* ordered In0.5GaAl0.5O3 in #146, +1% biaxial (0001) strain at constant perpendicular cell length: PBE mean nearest-neighbor separation 1.971 Å, min. Al–1NN distance 1.950 Å, first-shell Al bond distance (max.) 1.972 Å
* NbMoSe2Te2 in #187: PBEsol (remark: doubtful: it includes the strain energy of another functional's geometry) E_f -0.53 eV atom⁻¹
* GeCrTe3, two-dimensional crystal, both in-plane lattice constants changed by +1.2%: revPBE magnetic moment 0.60 μB per atom
* HfTiSi2O8 in Immm: HSE03 theoretical smallest direct gap 2.703 eV